DFT results

Al4 Au1 Cu1(1 0 0) slab in I422, no. 97, 12.3 Å thick layer by PET-OMat-S (machine-learned potential) -> surface energy 1.00 J/m2
ordered Hf₀.₅Zr₀.₅S₂ in C2/m, no. 12, free-standing 2D crystal, 1 monolayer by PBE+D3(BJ) -> ionization energy 6.37 eV
ordered Ga₀.₂₅Al₀.₇₅N in P3m1, no. 156, neutral Ga_Al defect (site 1 of 3), 32-atom supercell, elemental reference states by SevenNet-0 (machine-learned potential) -> formation energy 1.86 eV
Mo1 W6 in C2/m, no. 12, neutral v_W defect (next to 1 Mo and 7 W), 28-atom supercell, W-rich conditions by DFT (PBEsol) -> formation energy 3.47 eV
Ca1 Cl1 F1 in Pmmn, no. 59, Se_Cl defect, +1.2% equibiaxial strain parallel to (100), Se doping level 12.5% by PBE+D3 -> calculated widest gap near the Fermi level 4.131 eV, calculated gap between filled and empty levels 0.397 eV
Al3InP2AsSb in Pmm2 by DFT (PBE) (remark: doubtful) -> static dielectric constant 13.0
NiBr2 in R-3m, sheet, 2 layers by r2SCAN+rVV10 -> cleavage energy 0.24 J/m2
Sc4Zr3O12 in R-3 by DFT (PBE) -> volume 12.3 Å³/atom
WMoS2Te2 in P3m1, Sb substituting for S (next to 3 Mo), 12.5% Sb by PBE+D3(BJ) -> lattice constant a 3.347 Å, lattice constant c 12.82 Å, mean distance from the doped site to its 3 nearest neighbours 2.694 Å, change in volume per atom 1.926 %
cubic perovskite potassium nickel trifluoride by hybrid DFT (HSE06) (remark: not the ground state; doubtful) -> calculated widest gap near the Fermi level 5.244 eV; vs lab value: band gap 6.2 eV (cubic perovskite, approximate value)
La2 N1 P1 in R3̄m, no. 166, Ca_La defect, 1/14 substitution by DFT (PBE) -> lattice constant a 3.967 Å, lattice constant c 20.01 Å, mean distance from the doped site to its 6 nearest neighbours 2.933 Å, change in volume per atom -0.252 %
ZnCl2 in R-3m, sheet, 1 layer by PBE+D3(BJ) -> ionization energy 7.80 eV